Computed values

HSE predicts that H interstitial in an amorphous In-W mixed oxide (In:W = 14:1 by moles of metal) (averaged over 9 sites surrounded by 2 In) (remark: a learned potential made the glass; not checked against measurements; in r2SCAN it would probably ionise first at most sites) has a lowest single-hop barrier (charge -1, H moves among the metals) of 1.00 eV.
HSE predicts that the H_i defect in amorphous In-Ga-Sn-Zn oxide (In:Ga:Sn:Zn = 2:1:1:2) (mean across sites) (remark: a learned potential made the glass; not checked against measurements; only 9 of 18 sites gave a value; in r2SCAN it would probably ionise first at some sites; a larger cell would probably lower r2SCAN's barrier at most sites) has a lowest single-hop barrier (charge -1, from H on metal to a hydroxyl) of 1.15 eV.
DD-PBE0 gives a single F-for-O substitution in an amorphous oxide with cation composition In:Ga:Zn = 1:1:2 (mean across sites) (remark: a learned potential made the glass; not checked against measurements; a lower hop is often missed; one hop doesn't show how mobile it is; the sites that gave a value needn't be typical) a lowest single-hop barrier (charge +1, F moves to another place) of 1.63 eV.
HISS gives O interstitial in an amorphous Ga-Zn mixed oxide (Ga:Zn = 1:2 by moles of metal) (mean across sites) (remark: a learned potential made the glass; not checked against measurements; it may sooner change its charge at some sites; a lower hop is often missed) a lowest single-hop barrier (charge -2, the spare oxide ion moves on) of 0.92 eV.
HISS predicts that H interstitial in an amorphous In-Si mixed oxide (In:Si = 5:1 by moles of metal) (mean across sites) (remark: a learned potential made the glass; not checked against measurements; in r2SCAN it would probably ionise first at some sites) has a lowest single-hop barrier (charge -1, H moves among the metals) of 0.81 eV.
DD-PBE0 gives F interstitial in amorphous In-Ga-Zn-O (In:Ga:Zn = 2:2:1) (mean across sites) (remark: a learned potential made the glass; not checked against measurements; a lower hop is often missed; one hop doesn't show how mobile it is) a lowest single-hop barrier (charge -1, F moves to another place) of 0.85 eV.
r²SCAN predicts that an O vacancy in amorphous SnO2 (mean over sites) (remark: a learned potential made the glass; not checked against measurements) has a lowest single-hop barrier (charge +2, the vacancy moves) of 0.77 eV.
HISS gives H interstitial in amorphous Al-Sn-Zn-O (Al:Sn:Zn = 1:2:4) (mean across sites) (remark: a learned potential made the glass; not checked against measurements) a lowest single-hop barrier (charge +1, the proton moves to another O) of 0.67 eV.